Within r2SCAN with HSE06 band edges, an O monovacancy (VO) in rhombohedral Ba2BiO6Sb is found to have a ZPL (e⁻ capture at q = +1) of 1.58 eV, a Franck–Condon relaxation energy on electron trapping by the +1 charge state of 0.88 eV, an average vibrational quantum for electron capture by a centre of charge +1 of 49 meV, a lower bound on the electron–phonon coupling strength (Huang–Rhys S) for electron capture at defect charge +1 of 17.9, a classical electron capture barrier for charge state +1 of 0.14 eV and an E_em (radiative e⁻ capture, initial charge +1) of 0.69 eV.
Within r2SCAN with HSE06 band edges, Cl on O's site in ErMoO4Cl (C2/m) (site 8j at 0.2 0.31 0.15) is found to have a ZPL (h⁺ capture at q = 0) of 2.36 eV, a lattice relaxation energy for hole capture by the 0 charge state of 0.97 eV, an average phonon energy for hole capture in charge state 0 of 68 meV, a Huang–Rhys factor (lower bound) for hole capture in the 0 charge state of 14.3, a classical activation barrier to radiationless hole capture at a centre of charge 0 of 0.50 eV and an emission peak energy for radiative hole capture in charge state 0 of 1.39 eV.
Within r2SCAN with HSE06 band edges, Li on Mg's site in ilmenite-type MgGeO3 (R-3) (remark: further charges may be stable) is found to have a ZPL (e⁻ capture at q = 0) of 4.43 eV, a Franck–Condon relaxation energy on electron trapping by the 0 charge state of 1.26 eV, an average vibrational quantum for electron capture by a centre of charge 0 of 64 meV, a lower bound on the electron–phonon coupling strength (Huang–Rhys S) for electron capture at defect charge 0 of 19.8, a classical electron capture barrier for charge state 0 of 1.98 eV and an E_em (radiative e⁻ capture, initial charge 0) of 3.17 eV.
Within r2SCAN with HSE06 band edges, a Sn-on-Sr antisite (SnSr) in O8SnSr6 (Fm-3m) (remark: further charges may be stable) is found to have a ZPL (h⁺ capture at q = 0) of 2.17 eV, a lattice relaxation energy for hole capture by the 0 charge state of 0.99 eV, an average phonon energy for hole capture in charge state 0 of 47 meV, a classical activation barrier to radiationless hole capture at a centre of charge 0 of 0.35 eV, an emission peak energy for radiative hole capture in charge state 0 of 1.18 eV and a PL band width W(300 K) for hole capture by the 0 state of 0.60 eV.
Within r2SCAN+rVV10 with HSE06 band edges, F at the S position (FS) in GaS (P-6m2) (on the 2i site with fractional coordinates 2/3, 1/3, 0.15) is found to have a ZPL (e⁻ capture at q = +1) of 1.22 eV, a Franck–Condon relaxation energy on electron trapping by the +1 charge state of 0.45 eV, an average vibrational quantum for electron capture by a centre of charge +1 of 14 meV, a lower bound on the electron–phonon coupling strength (Huang–Rhys S) for electron capture at defect charge +1 of 32.5, a classical electron capture barrier for charge state +1 of 0.32 eV and an E_em (radiative e⁻ capture, initial charge +1) of 0.76 eV.
Within r2SCAN with HSE06 band edges, Hf vacancy in rutile HfO2 (P42/mnm) (remark: further charges may be stable) is found to have a ZPL (e⁻ capture at q = +1) of 4.32 eV, a Franck–Condon relaxation energy on electron trapping by the +1 charge state of 3.80 eV, an average vibrational quantum for electron capture by a centre of charge +1 of 36 meV, a lower bound on the electron–phonon coupling strength (Huang–Rhys S) for electron capture at defect charge +1 of 104.3 and a classical electron capture barrier for charge state +1 of 0.02 eV.
In vacancy in InNbO4 (P2/c) was studied in r2SCAN with HSE06 band edges (remark: further charges may be stable), where its ZPL (e⁻ capture at q = +1) equals 2.85 eV, its Franck–Condon relaxation energy on electron trapping by the +1 charge state equals 1.40 eV, its E_em (radiative e⁻ capture, initial charge +1) equals 1.46 eV and its luminescence band width at room temperature for capture of an electron by the defect with charge +1 equals 0.83 eV.
Interstitial N in Ta3N5 (Cmcm) was studied in r2SCAN with HSE06 band edges, where its ZPL (e⁻ capture at q = +1) equals 1.21 eV, its Franck–Condon relaxation energy on electron trapping by the +1 charge state equals 0.89 eV, its average vibrational quantum for electron capture by a centre of charge +1 equals 64 meV, its lower bound on the electron–phonon coupling strength (Huang–Rhys S) for electron capture at defect charge +1 equals 14.0 and its classical electron capture barrier for charge state +1 equals 0.03 eV.
Within r2SCAN+rVV10 with HSE06 band edges, the H interstitial (H_i) in MoSe4W (Cmm2) (remark: further charges may be stable) is found to have a ZPL (h⁺ capture at q = 0) of 1.02 eV, a lattice relaxation energy for hole capture by the 0 charge state of 0.14 eV, an average phonon energy for hole capture in charge state 0 of 37 meV, a Huang–Rhys factor (lower bound) for hole capture in the 0 charge state of 3.7, a classical activation barrier to radiationless hole capture at a centre of charge 0 of 1.39 eV and an emission peak energy for radiative hole capture in charge state 0 of 0.88 eV.
A Ba-on-Zn antisite (BaZn) in BaO8P2Zn2 (P21/c) (4e (0.43, 0.07, 0.71)) was studied in r2SCAN with HSE06 band edges, where its ZPL (e⁻ capture at q = +1) equals 4.86 eV, its Franck–Condon relaxation energy on electron trapping by the +1 charge state equals 1.46 eV, its average vibrational quantum for electron capture by a centre of charge +1 equals 70 meV, its lower bound on the electron–phonon coupling strength (Huang–Rhys S) for electron capture at defect charge +1 equals 20.8, its classical electron capture barrier for charge state +1 equals 1.98 eV and its E_em (radiative e⁻ capture, initial charge +1) equals 3.40 eV.
Pb at the C position (PbC) in 4H-CSi (2b position, fractional coordinates 1/3, 2/3, 0.44) was studied in r2SCAN with HSE06 band edges, where its ZPL (e⁻ capture at q = +1) equals 1.86 eV, its Franck–Condon relaxation energy on electron trapping by the +1 charge state equals 0.35 eV, its average vibrational quantum for electron capture by a centre of charge +1 equals 82 meV, its lower bound on the electron–phonon coupling strength (Huang–Rhys S) for electron capture at defect charge +1 equals 4.2, its classical electron capture barrier for charge state +1 equals 1.66 eV and its E_em (radiative e⁻ capture, initial charge +1) equals 1.52 eV.
Within r2SCAN with HSE06 band edges, C vacancy in Al4C2SeS (I-4) (site 2a at 0 0 0) (remark: further charges may be stable) is found to have a ZPL (h⁺ capture at q = +1) of 1.20 eV, a lattice relaxation energy for hole capture by the +1 charge state of 0.48 eV, an average phonon energy for hole capture in charge state +1 of 39 meV, a Huang–Rhys factor (lower bound) for hole capture in the +1 charge state of 12.3, a classical activation barrier to radiationless hole capture at a centre of charge +1 of 0.27 eV and an emission peak energy for radiative hole capture in charge state +1 of 0.72 eV.